First-principles data

Formula, Symmetry, Case, Theory, Remark, Result
charge-compensated Nd-doped tetragonal HfO₂ (P42/nmc) with Nd on 6.25% of cation sites and vacancies on 1.56% of O sites, -, "clamped to the polar phase's (111) plane at 0% biaxial strain, in its own lowest orientation, one quasi-random Hf30Nd2O63 cell", LDA, "the same calculation in r2SCAN+rVV10 missed its lab check; the tetragonal cell is distorted, and is tetragonal only on average", "mean static relative permittivity at constant strain 31.7; strain-clamped static relative permittivity normal to the film, c axis at about 55° to the normal 29.3; lowest eigenvalue of the clamped static dielectric tensor 23.4; intermediate principal clamped static permittivity ε^S 33.5; largest eigenvalue of the static dielectric tensor at fixed strain 38.2"
reaction Co(EtCp)* + O* → Co* + cyclo[C(CH2CH3)(O)CHCHCHCH]* on Co(0001), -, -, harmonic transition-state theory on rev-vdW-DF2, "this method missed its lab check on barriers; a lower path, on which other bonds change too, may exist", log10 of the forward rate constant in site⁻¹ s⁻¹ at 200 °C and unit coverages -8.3; log10 of the forward rate constant in site⁻¹ s⁻¹ at 300 °C and unit coverages -4.7; log10 of the forward rate constant in site⁻¹ s⁻¹ at 400 °C and unit coverages -2.2; base-10 logarithm of the per-site reverse rate constant in s⁻¹ at 300 °C and unit coverages 6.8
BN(C(CH₃)(NCH₃))(CH₃)* → Me-amd* + B* on Cu(111), -, "Me-amd: N,N'-dimethylacetamidinate", RPBE//rev-vdW-DF2, not checked against measurements, reaction energy for separately adsorbed reactants and products 2.14 eV
ligand exchange between [SiO(OH)₃]⁻ and C₄H₆O₆ yielding [Si(C₄H₄O₆)(OH)₃]⁻ and H₂O in aqueous solution, -, "ligand, in any protonation state: L-tartrate", r²SCAN-D4/SMD//B3LYP-D4 with no outer waters, "not checked against measurements, and ωB97M-V/SMD's mean absolute error on binding constants is 8.1 log units", log_10 K (25 °C) 10.7
gas-phase reaction MoF4 → MoF3 + F, -, -, ωB97M-V//PBE0-D3(BJ), -, "bond dissociation enthalpy at 298 K 435.5 kJ/mol; ΔG (298 K, 1 bar) 397 kJ/mol; ΔG (500 K, 1 bar) 370 kJ/mol; ΔG (700 K, 1 bar) 342 kJ/mol"
initially bare wurtzite ZnO(101̄0) with 6.0 O per 100 Å² each replaced by 2 F, -, "removal of one surface atom as ZnF2(g), 1.34 nm² cell", HSE06//r²SCAN+rVV10, not checked against measurements; an upper bound, "energy cost of removal at the easiest site found, with any ligands abstracted from the surface 3.68 eV"
grain boundary self-diffusion along the (202̄1)[12̄10] symmetric tilt boundary in hcp Ru, -, -, RPBE, the same calculation in r2SCAN missed its lab check, vacancy formation energy of Ru 1.74 eV; Ru self-interstitial atom formation energy 4.35 eV
an O vacancy near the interface of Al2O3 on In-terminated InP(001), -, "0.1 Å into the amorphous Al2O3 from interface 1, the upper cation-terminated (001) face of InP against Al2O3, total charge +1, reaction: H in the O vacancy → the vacancy + H on a nearby anion", HISS, one path at one site in one model; not checked against measurements, forward activation energy 1.50 eV
pristine RuAl (110) facet, -, "surface Ru atom (bonded to 6 Al and 4 Ru, and to Cl of the adsorbate; 0.1 Å above the adsorbate-free surface's top heavy atom; one of 5 alike) beside reacted TiCl4 (split into Cl3Ti (on Al and Ru) and Cl (on Al and Ru)), coverage 1.00 per nm²", r²SCAN+rVV10, other products may be lower, shortest Ru-Al bond distance 2.55 Å; distance from Ru to its farthest bonded Al neighbor 2.69 Å; minimum Ru–Ru bond length 2.92 Å; maximum Ru–Ru bond length 3.04 Å; ruthenium–chlorine bond distance to the adsorbate 2.48 Å
"dissociative electron ionisation of an isolated SiHFClI molecule giving neutral SiHFI, Cl⁺ and 2 outgoing electrons", -, -, ωB97M-V//ωB97X-D3(BJ), not checked against measurements, thermochemical onset at 0 K 17.79 eV
the gas-phase reaction TeBr2 + NH3 → TeBr(NH2) + HBr, -, -, r²SCAN-D4//PBE0-D3(BJ), not checked against measurements, enthalpy of reaction at 298 K 56.1 kJ/mol
gas-phase dissociative electron attachment e⁻ + AsH2(tBu) → AsH2 + tBu⁻, -, -, PBE0-D3(BJ)//ωB97X-D3(BJ), not checked against measurements, thermochemical onset at 0 K 2.52 eV
gas-phase dissociation Cu(acac)(OH2) → Cu(OH2) + acac, -, acac: acetylacetonato, r²SCAN-D4//ωB97X-D3(BJ), not checked against measurements, bond dissociation energy at 0 K 3.94 eV
aqueous cleavage of the B-O bond of [B(OH)2(OOH)-OH]⁻ by H2O2 (keeping its O-O bond), -, "3 further explicit waters, etchant at 1 mol/L, dissociative path", r²SCAN-D4/SMD//B3LYP-D4, this method missed its lab check; the change with temperature is unreliable, log10 of the reaction rate per bond in 1/s from the Eyring equation at 80 °C with 1 M etchant 4.5
the reaction Ti(NH)F2* → TiF2* + NH* on N/Ti-terminated TiN(100), -, -, harmonic transition-state theory on rev-vdW-DF2, "this method missed its lab check on barriers; the barrier may be too low, as DFT didn't follow the whole path", decadic logarithm of the forward rate coefficient in s⁻¹ at 200 °C -14.2; decadic logarithm of the forward rate coefficient in s⁻¹ at 300 °C -9.6; decadic logarithm of the forward rate coefficient in s⁻¹ at 400 °C -6.4; base-10 logarithm of the per-site reverse rate constant in s⁻¹ at 300 °C and unit coverages 6.1
amorphous indium zinc oxide with an atomic In:Zn ratio of 2:1, -, "In atom (bonded to 5 O; 3.90 Å from the defect) at an O vacancy holding one H (charge +1; as H on metal; the missing O was bonded to 4 In; nearest metals In at 2.1 Å, In at 2.2 Å, In at 2.6 Å, In at 3.0 Å and In at 3.5 Å)", LAK on r²SCAN geometries, "such values missed their lab check, which had only other elements; a learned potential made the glass", indium-115 quadrupolar coupling C_Q -112 MHz
a-Si₃N₄ with 4.3 NH₂/nm² and 4.3 NH/nm², -, "reaction WF6 → WF5* + F* (opening one of the surface's Si-N bonds), 1.16 nm² cell, gas at 10 Pa", transition-state theory on rev-vdW-DF2//r²SCAN+rVV10, this method missed its lab check on sticking probabilities; a higher saddle may lie on the way; an unconfirmed saddle; its edge-sharing tetrahedra may be unusually reactive; one patch of a glass that a learned potential made; the slab has a lower form; with estimated vibrations, base-10 logarithm of the reverse rate coefficient in s⁻¹ at 250 °C 2.2
InP, F4̄3m, "P vacancy at the (111) coherent twin boundary, a rotation twin, charge +1, relative to its site in the bulk on the polar fault's lower-energy side", r²SCAN (VASP), not checked against measurements; uncertain by about 0.005 eV from the potential step across the fault, "site energy ΔE in a hexagonal (h) stacking environment, 1.3 Å from the centre of the planar defect towards the cation-terminated face -0.020 eV; site energy at 2.1 Å from the fault center toward the anion face (cubic stacking) 0.001 eV; segregation energy in a cubic-stacked layer 4.7 Å from the fault centre towards the cation face 0.000 eV; site energy at 5.6 Å from the fault center toward the anion face (cubic stacking) 0.025 eV"
AlHF_ads → AlH_ads + F_ads on aluminum-terminated Al₃Ti(110), -, -, harmonic transition-state theory on rev-vdW-DF2, this method missed its lab check on barriers, decadic logarithm of the forward rate coefficient in s⁻¹ at 200 °C 7.6; decadic logarithm of the forward rate coefficient in s⁻¹ at 300 °C 8.6; decadic logarithm of the forward rate coefficient in s⁻¹ at 400 °C 9.3; base-10 logarithm of the per-site reverse rate constant in s⁻¹ at 300 °C and unit coverages 11.8
amorphous indium gallium oxide with an atomic In:Ga ratio of 1:5, -, "Ga atom (bonded to 4 O; 3.42 Å from the defect) at interstitial H (charge +1; as a hydroxyl; nearest metals In at 2.4 Å, Ga at 2.5 Å, In at 2.6 Å, Ga at 3.0 Å and Ga at 3.4 Å)", LAK on r²SCAN geometries, such values missed their lab check; a learned potential made the glass, ⁷¹Ga quadrupolar coupling constant C_Q 16.0 MHz
amorphous In-Ga-Zn oxide (In:Ga:Zn = 1:3:2), -, "Zn atom (neighbours O at 1.94, 1.97, 2.09 and 2.49 Å; nearest metal In at 2.92 Å; 2.02 Å from the defect) at an O vacancy (charge +1; the missing O was bonded to 1 In, 1 Ga and 1 Zn; nearest metals Ga at 1.7 Å, Zn at 2.0 Å, In at 2.5 Å, Ga at 3.1 Å and In at 3.5 Å)", LAK on r²SCAN geometries, not checked against measurements; a learned potential made the glass; the isotropic part lacks core polarization; this form is never the stable one in HSE06, contact hyperfine coupling to the Zn-67 nucleus 80.0 MHz; principal ⁶⁷Zn HFCC (smallest in magnitude) 71.0 MHz; ⁶⁷Zn hyperfine coupling Ayy (intermediate-magnitude principal value) 74.0 MHz; ⁶⁷Zn HFC tensor principal value of greatest magnitude 96.0 MHz
transition state of the gas-phase abstraction Ir(MeCp)(cod) + H → Ir(cyclo[CH2CH2CHCHCH2CHCHCH])(MeCp) + H2, -, "doublet path; cod: 1,5-cyclooctadiene", ωB97X-D3(BJ), -, C-H distance (breaking bond) 1.30 Å; bond order (Mayer) of the C–H bond undergoing cleavage 0.53; forming H–H bond length 1.00 Å; forming-bond H-H bond order (Mayer) 0.43
"boron- and lanthanum-codoped wurtzite AlN, with 4.17% and 4.17% of cation sites occupied, respectively", -, "stress-free, one quasi-random Al44B2La2N48 cell, single domain", PBEsol, not checked against measurements, C11 343 GPa; C12 136 GPa; C13 111 GPa; C33 339 GPa; C44 98 GPa
"freestanding Hf₀.₅Zr₀.₅O₂ membrane with (101) faces and 8 cation layers, derived from the centrosymmetric Pbcn polymorph", -, "indexed on a 4.9 × 5.7 × 5.2 Å cell, Hf and Zr in alternate planes, bare", r²SCAN+rVV10, the same calculation in HSE06 missed its lab check; it may have no barrier to the lower form; only metastable; the k-mesh can miss a band edge, "E_vac − E_VBM(bulk) on the side with the higher vacuum level 7.21 eV; IP (bulk VBM, lower-vacuum-level side) 6.29 eV"
Ti-doped wurtzite GaN with Ti on 12.5% of cation sites and charge-compensating vacancies on 4.17% of cation sites, -, "stress-free, one quasi-random Ga40Ti6N48 cell", r²SCAN+rVV10, -, volume/cation 22.85 Å^3; axial ratio c/a 1.616; mean wurtzite u value 0.3784
clean W(110), -, "(cyclopentadienyl)tris(dimethylamido)hafnium adsorbed on a full inhibitor layer of 1,3-dimethylimidazol-2-ylidene (bound by IMe → C5H7N2* + ½ H2; 3.4 per nm²), less one molecule per cell,, 1.48 nm² cell", r²SCAN+rVV10, not checked against measurements, "adsorption energy for molecular (undissociated) adsorption, negative if favorable -1.02 eV"
gas-phase dissociative attachment (e + PH₂(NH₂) → NH₂ + PH₂⁻), -, -, B2GP-PLYP-D3(BJ)//ωB97X-D3(BJ), not checked against measurements, thermochemical onset at 0 K 2.02 eV
the gas-phase dissociative electron attachment e⁻ + AlH → Al + H⁻, -, -, ωB97M-V//ωB97X-D3(BJ), not checked against measurements, thermochemical onset at 0 K 2.35 eV
amorphous SiO₂ with 4.1×10¹⁴ OH/cm², -, "MoCl5 adsorbed on a full inhibitor layer of butyltrihydroxysilane (bound by Si(nBu)(OH)3 + H* → SiC4H11O2* + H2O; 2.8 per nm²), less one molecule per cell,, 1.45 nm² cell", transition-state theory on r²SCAN+rVV10, not checked against measurements; one patch of a glass that a learned potential made; the slab has a lower form; with estimated vibrations, Arrhenius activation energy of molecular desorption at 400 °C 1.37 eV; log10 of the frequency factor for molecular desorption in s⁻¹ at 400 °C 18.7; log10 of the rate coefficient for molecular desorption in s⁻¹ at 250 °C 5.5; log10 of the rate coefficient for molecular desorption in s⁻¹ at 400 °C 8.4; log10 of the rate coefficient for molecular desorption in s⁻¹ at 550 °C 10.3
"fluorinated monoclinic HfO2(-111), with 18.3 F per nm²", -, "reaction Hf* + 4 F* + pyridine(g) → Hf vacancy + HfF4(py)(g) (py = pyridine) at a top Hf atom (originally bonded to already come out onto the surface, 6.3 Å from its site, and has 6 F), in a rebuilt form of the surface, 1.31 nm² cell", RPBE//r²SCAN+rVV10, "not checked against measurements; the surface has many rebuilt forms, and lower ones may exist; the surface is metastable, as it has a lower form", overall ΔE per removed atom 0.35 eV
elementary step CCCHCC* → CHCC* + C2* on NiAl(110) with mixed Al/Ni termination, -, -, harmonic transition-state theory on rev-vdW-DF2, this method missed its lab check on barriers, decadic logarithm of the forward rate coefficient in s⁻¹ at 200 °C -4.5; decadic logarithm of the forward rate coefficient in s⁻¹ at 300 °C -1.4; decadic logarithm of the forward rate coefficient in s⁻¹ at 400 °C 0.8; base-10 logarithm of the per-site reverse rate constant in s⁻¹ at 300 °C and unit coverages 2.1
an isolated pair of neutral I and Ta atoms, -, lowest electronic state found, scalar-relativistic r²SCAN, -, splitting between the two lowest-energy electron configurations found (R = 1.8 Å) 0.36 eV; splitting between the two lowest-energy electron configurations found (R = 2 Å) 0.04 eV; splitting between the two lowest-energy electron configurations found (R = 2.2 Å) 0.28 eV; splitting between the two lowest-energy electron configurations found (R = 2.4 Å) 0.19 eV